Q: What does r2SCAN give for orthorhombic ordered Na2AuAs0.5P0.5 (Amm2)?
A: The nearest-neighbour bond length d(Au–P) is 2.39 angstrom, the nearest-neighbour bond length d(Au–As) is 2.52 angstrom, the nearest-neighbour bond length d(Na–P) is 2.95 angstrom and the nearest-neighbour bond length d(Na–As) is 2.96 angstrom.

Q: What does r2SCAN give for orthorhombic Mg3NiRh2 (Cmmm)?
A: The ⟨q_Bader⟩(Mg) is 1.58 e, the ⟨q_Bader⟩(Ni) is -1.15 e and the ⟨q_Bader⟩(Rh) is -1.79 e.

Task: estimate the r2SCAN+rVV10 result for monoclinic Rb2Ce2HfS6 (C2/m).
Answer: local magnetic moment on Ce 0.99 μ_B

Task: estimate the HSE06 result for tetragonal LaAuSe (P4/nmm).
Answer: theoretical E_gap 0.00 eV

Q: What does r2SCAN+rVV10 give for tetragonal Ca2Y4Sb3N2 (I4/mmm)?
A: The reflectance at 450 nm is 32 %, the reflectance at 550 nm is 30 %, the reflectance at 633 nm is 31 % and the reflectance at 650 nm is 32 %.

Task: estimate the r2SCAN result for hexagonal Ho5NiPb3 (P6_3/mcm).
Answer: reflectance at 450 nm 51 %, reflectance at 550 nm 44 %, reflectance at 633 nm 50 % and reflectance at 650 nm 50 %

As measured, SbSeBr (Pnma) has a band gap of 1.84 eV (SbSI type).
Task: estimate the HSE06 result for SbSeBr (Pnma).
Answer: theoretical E_gap 1.89 eV

Task: estimate the r2SCAN result for tetragonal Ni2IrPd (P4/mmm).
Answer: reflectance at 450 nm 72 %, reflectance at 550 nm 76 %, reflectance at 633 nm 77 % and reflectance at 650 nm 77 %

Q: What does r2SCAN+U give for trigonal Ba2FeNbO6 (P-3m1)?
A: The μ_0M_s is 0.14 T.

Q: What does r2SCAN give for trigonal RbCu3O2 (P-3m1)?
A: The bulk elastic modulus is 21 GPa.

Q: What does r2SCAN give for tetragonal BaPdSi3 (I4mm)?
A: The Ba 5d partial density of states at the Fermi level per eV per Ba atom is 0.23, the Pd 4d partial density of states at the Fermi level per eV per Pd atom is 0.20 and the Si 3p partial density of states at the Fermi level per eV per Si atom is 0.34.

Q: What does HSE06 give for rhombohedral Ag6HfF12 (R-3)?
A: The theoretical energy gap for one spin direction is 3.79 eV.

Q: What does r2SCAN+rVV10 give for CrSeS (R3m)?
A: The 3d-projected electron count per Cr site in the occupied bands is 4.8, the mean energy of the filled chromium 3d states measured from the Fermi level is -2.16 eV, the 4p-projected electron count per Se site in the occupied bands is 4.3, the mean energy of the filled selenium 4p states measured from the Fermi level is -2.52 eV, the 3p-projected electron count per S site in the occupied bands is 4.5 and the mean energy of the filled sulfur 3p states measured from the Fermi level is -3.00 eV.

Task: estimate the r2SCAN result for orthorhombic Zr2ZnGa3 (Fmmm).
Answer: unscreened Drude ħω_p 4.11 eV, minimum unscreened plasma energy over polarizations 2.70 eV, lowest plasmon energy 16.00 eV, solar absorptance at zero transmittance 47 %, fraction of daylight transmitted by a 10-nm-thick film 25 % and hyperbolic window width 0.00 eV

Task: estimate the r2SCAN result for Y4Ni3Ge (Pmm2).
Answer: small-sphere absorption in water over the 400–700 nm range 20 μm²/μm³ and small-sphere absorption in water over the 700–1350 nm range 5.1 μm²/μm³

Q: What does r2SCAN+rVV10 give for Ba2ErCl7 (P21/c)?
A: The nearest-neighbour bond length d(Er–Cl) is 2.64 angstrom and the nearest-neighbour bond length d(Ba–Cl) is 3.06 angstrom.

Q: What does r2SCAN give for tetragonal Zr3Au2 (P4/mmm)?
A: The ε2 at 0.5 eV excluding the intraband (Drude) term is 107, the ε2 at 0.75 eV excluding the intraband (Drude) term is 64, the ε2 at 1 eV excluding the intraband (Drude) term is 36, the ε2 at 1.25 eV excluding the intraband (Drude) term is 30, the ε2 at 1.5 eV excluding the intraband (Drude) term is 23 and the ε2 at 2 eV excluding the intraband (Drude) term is 15.

Task: estimate the r2SCAN result for Sc4ZrPd (P4/mmm).
Answer: ⟨q_Bader⟩(Sc) 0.90 e, ⟨q_Bader⟩(Zr) -1.23 e and ⟨q_Bader⟩(Pd) -2.14 e

Task: estimate the r2SCAN+rVV10 result for orthorhombic FrHgCmSe3 (Cmcm).
Answer: splitting between the top valence band and the next same-spin band 0.01 eV

Q: What does r2SCAN give for NiPdGa (Pnma)?
A: The modulus of elasticity in shear is 48.9 GPa, the elastic modulus (E) is 134 GPa, the Poisson ratio (ν) is 0.37, the mass density is 9.91 g/cc, the bulk modulus is 169 GPa and the elastic anisotropy index Aᵁ is 0.73.

Q: What does r2SCAN give for orthorhombic Mg5Au6 (Immm)?
A: The density of states at the Fermi level with spin-orbit coupling is 0.28 per eV per atom.

Task: estimate the r2SCAN+rVV10 result for monoclinic LiBH4·H2O (P2_1/c).
Answer: modulus of elasticity in shear 5.4 GPa, elastic modulus (E) 14.4 GPa, Poisson ratio (ν) 0.33, mass density 0.83 g/cc, bulk modulus 12.9 GPa and elastic anisotropy index Aᵁ 1.7

Q: What does r2SCAN give for cubic Ba2RhTaO6 (Fm-3m)?
A: The C11 is 347 GPa, the C12 is 94.0 GPa and the C44 is 89.4 GPa.

Q: What does r2SCAN give for CaYAg2 (P4/mmm)?
A: The 4d-projected electron count per Y site in the occupied bands is 2.3, the mean energy of the filled yttrium 4d states measured from the Fermi level is -1.63 eV, the 4d-projected electron count per Ag site in the occupied bands is 9.8 and the mean energy of the filled silver 4d states measured from the Fermi level is -5.08 eV.